{"formula": "otherwise bare GaAs(111)A-(2 × 2) surface", "case": "reaction C2H5* → C2H5(g) (desorption of a radical) at a surface Ga atom, with a bare neighbouring As atom, 1.66 nm² surface cell", "xc": "RPBE//r2SCAN+rVV10", "remark": "not checked against measurements", "E_desorption [eV]": 1.06}
{"formula": "otherwise clean AlSb(110)", "case": "reaction H* → H(g) (desorption of a radical) at a surface Al atom, a neighbouring Sb bears nothing, 1.61 nm² cell", "xc": "HSE06-D3(BJ)//r2SCAN+rVV10", "remark": "not checked against measurements", "E_desorption [eV]": 1.82}
{"formula": "otherwise clean AlAs(001)-c(4×4)β", "case": "reaction Cl* → Cl(g) (desorption of a radical) at a surface As atom, a neighbouring As bears nothing, the dimer is the middle one of its block, 1.28 nm² cell", "xc": "RPBE//r2SCAN+rVV10", "remark": "not checked against measurements; includes a rearrangement of the surface; the surface rearranged as it relaxed", "E_desorption [eV]": 1.57}
{"formula": "otherwise H-covered InN(0001)", "case": "reaction Cl* → Cl(g) (desorption of a radical) at a surface In atom, H on three top atoms in four, a neighbouring In bears H, 1.30 nm² cell", "xc": "rev-vdW-DF2//r2SCAN+rVV10", "remark": "not checked against measurements", "E_desorption [eV]": 3.56}
{"formula": "otherwise clean GaP(001)-2×4 with mixed dimers", "case": "reaction C2H5* → C2H5(g) (desorption of a radical) at a surface Ga atom, a neighbouring P bears nothing, 2.36 nm² cell", "xc": "rev-vdW-DF2//r2SCAN+rVV10", "remark": "not checked against measurements", "E_desorption [eV]": 1.25}